Computed values

AlB$_{5}$N$_{6}$ (P3m1), at 5 GPa by PET-OMat-S (machine-learned potential) => mean atomic volume 6.6 Å^3/atom